Simulation summary

Compound; Space group; Method; Result
La2Pt8NiPd; P63/mmc; DFT-r2SCAN; "D_calc 15.24 g/cm³; mean NN distance 2.716 Å; cell length a 5.397 Å; lattice parameter c 17.31 Å"
tetragonal BaCa₃Se₄; I4/mmm; DFT-HSE06; "D_calc 4.086 g/cm³; mean NN distance 3.020 Å; cell length a 6.175 Å; lattice parameter c 24.45 Å"
MnFe2Zn; P4/mmm; DFT-PBEsol; "D_calc 8.714 g/cm³; mean NN distance 2.430 Å; cell length a 3.969 Å; lattice parameter c 5.613 Å; average Zn-site bond length (8 nearest neighbors) 2.431 Å"
rhombohedral LaGaH₆; R3̄m; DFT-r2SCAN; "D_calc 4.715 g/cm³; mean NN distance 1.811 Å; cell length a 4.566 Å; lattice parameter c 12.56 Å; average Ga-site bond length (6 nearest neighbors) 1.709 Å"
trigonal Hg₂Mg₄S₃Se₃; P3m1; DFT-HSE06; "D_calc 4.509 g/cm³; mean NN distance 2.504 Å; cell length a 4.178 Å; lattice parameter c 20.25 Å; average Mg-site bond length (4 nearest neighbors) 2.530 Å"
trigonal TaTi₇N₄; P3m1; DFT-r2SCAN; "D_calc 6.349 g/cm³; mean NN distance 2.098 Å; cell length a 3.002 Å; lattice parameter c 19.17 Å; average Ti-site bond length (3 nearest neighbors) 2.092 Å"
monoclinic Zr₂Nb₂B₃; C2/m; DFT-r2SCAN; "D_calc 6.269 g/cm³; mean NN distance 2.296 Å; cell length a 11.08 Å; cell parameter along the b axis 3.440 Å; lattice parameter c 5.707 Å; conventional-cell β 102.5 degrees"
tetragonal Ti₂Fe₂Rh₂InAl; P4̄m2; DFT-PBEsol; "D_calc 8.487 g/cm³; mean NN distance 2.580 Å; cell length a 4.239 Å; lattice parameter c 6.043 Å; average In-site bond length (8 nearest neighbors) 2.645 Å"
cubic AlIrNiGa; F4̄3m; DFT-PBEsol; "D_calc 11.14 g/cm³; mean NN distance 2.563 Å; cell length a 5.918 Å; average Al-site bond length (8 nearest neighbors) 2.563 Å"
trigonal CsMnOsO₆; P3̄1m; DFT-r2SCAN; "D_calc 5.244 g/cm³; mean NN distance 2.006 Å; cell length a 5.158 Å; lattice parameter c 13.03 Å"
trigonal HfNbCSi; P3̄m1; DFT-r2SCAN; "D_calc 8.826 g/cm³; mean NN distance 2.351 Å; cell length a 3.240 Å; lattice parameter c 12.89 Å; average Si-site bond length (12 nearest neighbors) 2.987 Å"
tetragonal LuNiGa₅; P4/mmm; DFT-PBEsol; "D_calc 8.455 g/cm³; mean NN distance 2.577 Å; cell length a 4.163 Å; lattice parameter c 6.598 Å; average Lu-site bond length (14 nearest neighbors) 2.963 Å"
triclinic C₈H₇ClO₂Ru; P1̄; r2SCAN+D3(BJ); "D_calc 2.056 g/cm³; mean NN distance 1.225 Å; cell length a 6.747 Å; cell parameter along the b axis 7.568 Å; lattice parameter c 9.430 Å; mean first-shell distance ⟨R⟩ for the Cl site 2.419 Å"
Ca2CO4; Pnma; DFT-r2SCAN; "D_calc 3.022 g/cm³; mean NN distance 1.656 Å; cell length a 10.74 Å; cell parameter along the b axis 6.775 Å; lattice parameter c 4.719 Å; average C-site bond length (4 nearest neighbors) 1.415 Å"
Sc4W3S; Cmmm; DFT-r2SCAN; "D_calc 8.299 g/cm³; mean NN distance 2.614 Å; cell length a 9.634 Å; cell parameter along the b axis 10.75 Å; lattice parameter c 2.949 Å; average W-site bond length (6 nearest neighbors) 2.850 Å"
Cu2ZnZrS4; Pmn21; DFT-HSE06; "D_calc 4.204 g/cm³; mean NN distance 2.345 Å; cell length a 7.776 Å; cell parameter along the b axis 6.628 Å; lattice parameter c 6.314 Å; average Zr-site bond length (4 nearest neighbors) 2.425 Å"
monoclinic ZrSeTe; C2/m; r2SCAN+D3(BJ); "D_calc 5.793 g/cm³; mean NN distance 2.754 Å; cell length a 14.47 Å; cell parameter along the b axis 3.890 Å; lattice parameter c 6.728 Å; conventional-cell β 115.7 degrees"
rhombohedral GdInSe₂; R3̄m; DFT-PBEsol; "D_calc 6.455 g/cm³; mean NN distance 2.958 Å; cell length a 4.104 Å; lattice parameter c 22.75 Å; average In-site bond length (6 nearest neighbors) 3.211 Å"
trigonal Cs₂NaCrI₆; P3̄m1; DFT-r2SCAN; "D_calc 4.216 g/cm³; mean NN distance 3.062 Å; cell length a 8.214 Å; lattice parameter c 7.430 Å; average Cr-site bond length (6 nearest neighbors) 2.781 Å"
triclinic Al₄BiAs₂; P1; DFT-PBEsol; "D_calc 4.923 g/cm³; mean NN distance 2.527 Å; cell length a 6.306 Å; cell parameter along the b axis 6.541 Å; lattice parameter c 8.137 Å; mean first-shell distance ⟨R⟩ for the Al site 2.655 Å"
orthorhombic CaPbSn₂O₆; Pmm2; DFT-r2SCAN; "D_calc 7.143 g/cm³; mean NN distance 2.122 Å; cell length a 4.044 Å; cell parameter along the b axis 8.112 Å; lattice parameter c 4.115 Å; d_min(Pb–any atom) 2.534 Å"
tetragonal LaBiAl₂O₆; P4/mmm; DFT-r2SCAN; "D_calc 7.711 g/cm³; mean NN distance 2.038 Å; cell length a 3.772 Å; lattice parameter c 7.535 Å; average Bi-site bond length (12 nearest neighbors) 2.664 Å"
HfCu2Zn; P4/mmm; DFT-r2SCAN; "D_calc 10.61 g/cm³; mean NN distance 2.606 Å; cell length a 3.008 Å; lattice parameter c 6.414 Å; average Hf-site bond length (12 nearest neighbors) 2.866 Å"
tetragonal TaTi₆; I4/mmm; DFT-r2SCAN; "D_calc 6.413 g/cm³; mean NN distance 2.818 Å; cell length a 3.398 Å; lattice parameter c 21.00 Å; average Ti-site bond length (8 nearest neighbors) 2.836 Å"